First-principles data

- ZrSeTe, two-dimensional crystal: r2SCAN meta-GGA ionization potential (IP) 5.1 eV
- rhombohedral Co<sub>9</sub>WNb<sub>2</sub> (No. 160), neutral Nb vacancy (site 2 of 2), 36-site supercell: DFT (PBEsol) DOS near E<sub>F</sub> (about ±0.4 eV) 1.107 states/eV per atom, DOS spin polarization near E<sub>F</sub> -35.14 %, total magnetic moment per cell 17.37 μ_B, largest single-site spin moment (m<sub>max</sub>) 1.100 μ_B
- trigonal HfNbCSn (No. 164), neutral Hf vacancy, 32-site supercell: HSE06 hybrid DFT DOS near E<sub>F</sub> (about ±0.4 eV) 0.303 states/eV per atom
- monoclinic Al<sub>5</sub>Ga<sub>3</sub>N<sub>7</sub>As (No. 8), neutral Al vacancy (site 5 of 5), vs. pure elements, 32 atoms/cell: mBEEF (remark: doubtful: it includes the strain energy of another functional's geometry) E<sub>form</sub> 7.1 eV
- CaMg2Ir (Cmcm), Ag substituting for Mg, 1 in 16: DFT (PBEsol) ΔE<sub>sub</sub> 0.5 eV
- ZrIr2Si (Cmcm), (001) surface, 3.4 Å film: r2SCAN meta-GGA DOS near E<sub>F</sub> (about ±0.2 eV) 1.414 states/eV per atom
- tetragonal ZnCoHfSc(110) surface (No. 99), 6.7 Å thick film: HSE06 hybrid DFT calculated band gap 0.0 eV
- orthorhombic Mo<sub>4</sub>W<sub>3</sub>Ta (No. 47), neutral Mo vacancy (next to 8 W), vs. pure elements, 32 atoms/cell: r2SCAN+SOC E<sub>form</sub> 3.8 eV
- trigonal TaB<sub>2</sub> (No. 164): optB88-vdW DOS near E<sub>F</sub> (about ±0.4 eV) 0.341 states/eV per atom
- InGaSbBi (I212121): AM05 (remark: doubtful: it includes the strain energy of another functional's geometry) formation energy referenced to the I-42d phases of In<sub>2</sub>SbBi and Ga<sub>2</sub>SbBi 13.96 meV atom⁻¹
- hexagonal FeMn<sub>5</sub>Ge<sub>3</sub> (No. 193): DFT (PBEsol) DOS near E<sub>F</sub> (about ±0.4 eV) 0.822 states/eV per atom, DOS spin polarization near E<sub>F</sub> 2.07 %, largest single-site spin moment (m<sub>max</sub>) 2.288 μ_B
- monoclinic Ga<sub>6</sub>NP<sub>2</sub>As<sub>3</sub> (No. 6), In atom occupying a Ga lattice site (site 6 of 6), 1 of 12 replaced: TM (remark: doubtful: it includes the strain energy of another functional's geometry) ΔE<sub>sub</sub> 0.8 eV